Calculated properties

Crystal  Symmetry  System  Theory  Remark  Result
wurtzite AlN  P63mc  Se on N's site, charge 0, spin 1/2, about Cs symmetry, nucleus: Al with 4 N at 1.86 to 1.90 Å, 4.96 Å from the atom with the most spin, mean of 2 alike  DD-PBE0 on HSE06 geometries  the sign means little, as η is near 1  quadrupole coupling constant C_Q(²⁷Al) 2.33 MHz
alpha-Al2O3  R-3c  yttrium–yttrium defect pair (Y_Al–Y_Al), charge +1, spin 1/2, about C1 symmetry, nucleus: Al with 6 O at 1.80 to 2.01 Å, 1.97 Å from the atom with the most spin  DD-PBE0 on HSE06 geometries  -  quadrupole coupling constant C_Q(²⁷Al) 4.14 MHz; Voronoi spin population of the atom -0.009 electrons